* rock-salt LiCl, (001) plane strained biaxially by +2%: r2SCAN+D3(BJ) (remark: doubtful) lowest q = 0 optical phonon frequency ν_opt (minus sign if imaginary) 156.8 1/cm
* tetragonal WSi2 [I4/mmm], ε_[001] = -3.6%, uniaxial: DFT (PBE) lowest q = 0 optical phonon frequency ν_opt (minus sign if imaginary) 254.4 1/cm
* sulvanite-type Cu3TaS4: DFT (PBEsol) lowest q = 0 optical phonon frequency ν_opt (minus sign if imaginary) 90.32 1/cm
* GaAs, (110) plane strained biaxially by -0.75%: MACE-MPA-0 (machine-learned potential) lowest q = 0 optical phonon frequency ν_opt (minus sign if imaginary) 250.1 1/cm
* ordered Si0.5Ge0.5 [P3m1], (0001) plane strained biaxially by +3%: DFT (PBEsol) lowest q = 0 optical phonon frequency ν_opt (minus sign if imaginary) 55.42 1/cm
* Janus SnSSe [P3m1], -1.5% biaxial strain in the (0001) plane: PBE+D3(BJ) lowest q = 0 optical phonon frequency ν_opt (minus sign if imaginary) 143.1 1/cm
* MgCd2NiO4 [P3m1]: SevenNet-0 (machine-learned potential) lowest q = 0 optical phonon frequency ν_opt (minus sign if imaginary) 43.38 1/cm
* SnGeSi14 [P-42m]: DFT (PBEsol) lowest q = 0 optical phonon frequency ν_opt (minus sign if imaginary) 79.23 1/cm
* Pt2Si3 [P63/mmc], +2.4% biaxial strain in the (0001) plane: DFT (PBE) lowest q = 0 optical phonon frequency ν_opt (minus sign if imaginary) -34.36 1/cm
* antifluorite Li2Te [Fm-3m], ε_[001] = +1.5%, uniaxial: rSCAN lowest q = 0 optical phonon frequency ν_opt (minus sign if imaginary) 243.6 1/cm
* 4H-Ge [P63/mmc], +2% biaxial strain in the (0001) plane, other dimensions held: r2SCAN meta-GGA lowest q = 0 optical phonon frequency ν_opt (minus sign if imaginary) 51.41 1/cm
* ordered Mg0.5Zn0.5O [Pmmn], (010) plane strained biaxially by -1%: DFT (PBEsol) lowest q = 0 optical phonon frequency ν_opt (minus sign if imaginary) 138.1 1/cm, direction-averaged optical dielectric constant 4.065